crystal  system  theory  remark  result
bare W(110)  tetrakis(dimethylamido)molybdenum adsorbed on a full inhibitor layer of acetylacetone (enol) (bound by Hacac → C5H7O2* + ½ H2; 2.7 per nm²), 1.48 nm² cell  transition-state theory on optB88-vdW//r2SCAN+rVV10  not checked against measurements; with estimated vibrations  Arrhenius activation energy of molecular desorption (250 °C) 0.78 eV; log10 of the rate constant of molecular desorption in s⁻¹ (150 °C) 9.4; log10 of the rate constant of molecular desorption in s⁻¹ (250 °C) 11.2; log10 of the rate constant of molecular desorption in s⁻¹ (350 °C) 12.4
a-Si3N4 slab terminated by NH2 (4.3 nm⁻²) and NH (4.3 nm⁻²)  Mo(CO)6 adsorbed on a full inhibitor layer of acetic acid (bound by AcOH + NH2* → C2H3O2* + NH3; 4.3 per nm²), 1.16 nm² of surface per supercell  transition-state theory on HSE06-D3(BJ)//r2SCAN+rVV10  not checked against measurements; one patch of a glass that a learned potential made; the slab has a lower form; with estimated vibrations  Arrhenius activation energy of molecular desorption (250 °C) 0.53 eV; log10 of the rate constant of molecular desorption in s⁻¹ (150 °C) 10.1; log10 of the rate constant of molecular desorption in s⁻¹ (250 °C) 11.3; log10 of the rate constant of molecular desorption in s⁻¹ (350 °C) 12.1
methylated amorphous SiO2 (a model of SiOCH), with 2.8 Si-CH3 and 1.4 OH per nm²  bis(cyclopentadienyl)ruthenium adsorbed on a full inhibitor layer of butylphosphonic acid (bound by BuPO3H2 + OH* → PC4H10O3* + H2O; 0.7 per nm²), 1.45 nm² cell  transition-state theory on optB88-vdW//r2SCAN+rVV10  not checked against measurements; one patch of a glass that a learned potential made; the slab may have a lower form; with estimated vibrations  Arrhenius activation energy of molecular desorption (250 °C) 0.81 eV; log10 of the rate constant of molecular desorption in s⁻¹ (150 °C) 6.6; log10 of the rate constant of molecular desorption in s⁻¹ (250 °C) 8.4; log10 of the rate constant of molecular desorption in s⁻¹ (350 °C) 9.7
bare TiN(100)  bis(cyclopentadienyl)dihydridomolybdenum adsorbed on a full inhibitor layer of acetylacetone (enol) (bound by Hacac → C5H7O2* + ½ H2; 3.4 per nm²), 1.78 nm² cell  transition-state theory on optB88-vdW//r2SCAN+rVV10  not checked against measurements; with estimated vibrations  Arrhenius activation energy of molecular desorption (250 °C) 0.60 eV; log10 of the rate constant of molecular desorption in s⁻¹ (150 °C) 9.9; log10 of the rate constant of molecular desorption in s⁻¹ (250 °C) 11.3; log10 of the rate constant of molecular desorption in s⁻¹ (350 °C) 12.2
amorphous Al2O3 surface with 7.2 OH groups per nm² after Ru(tmm)(CO)3 reacts with O-H* to form O-Ru(CO)3(tmm·H)*  H2 adsorbed, 1.11 nm² of surface per supercell  transition-state theory on rev-vdW-DF2//r2SCAN+rVV10  not checked against measurements; one patch of a glass that a learned potential made; the precursor's own reaction is doubtful; the slab has a lower form  Arrhenius activation energy of molecular desorption (250 °C) 0.03 eV; log10 of the rate constant of molecular desorption in s⁻¹ (150 °C) 12.7; log10 of the rate constant of molecular desorption in s⁻¹ (250 °C) 12.8; log10 of the rate constant of molecular desorption in s⁻¹ (350 °C) 12.8; log10 of the rate constant of molecular desorption in s⁻¹ (450 °C) 12.8
OH-terminated amorphous HfO2 (6.7 OH nm⁻²)  MoO2Cl2 adsorbed on a full inhibitor layer of butanethiol (bound by BuSH + OH* → C4H9S* + H2O; 3.3 per nm²), 1.19 nm² of surface per supercell  transition-state theory on r2SCAN+rVV10  not checked against measurements; one patch of a glass that a learned potential made; with estimated vibrations  Arrhenius activation energy of molecular desorption (400 °C) 1.19 eV; log10 of the prefactor of molecular desorption in s⁻¹ (400 °C) 17.9; log10 of the rate constant of molecular desorption in s⁻¹ (250 °C) 6.5; log10 of the rate constant of molecular desorption in s⁻¹ (400 °C) 9.0; log10 of the rate constant of molecular desorption in s⁻¹ (550 °C) 10.7
clean Ru(0001)  RuO4 adsorbed on a full inhibitor layer of methanethiol (bound by MeSH → CH3S* + ½ H2; 6.3 per nm²), less one molecule per cell,, 1.57 nm² of surface per supercell  transition-state theory on r2SCAN+rVV10  not checked against measurements; the inhibitors move aside, over an unknown barrier; with estimated vibrations  Arrhenius activation energy of molecular desorption (250 °C) 3.50 eV; log10 of the prefactor of molecular desorption in s⁻¹ (250 °C) 17.7; log10 of the rate constant of molecular desorption in s⁻¹ (150 °C) -23.9; log10 of the rate constant of molecular desorption in s⁻¹ (250 °C) -15.9; log10 of the rate constant of molecular desorption in s⁻¹ (350 °C) -10.6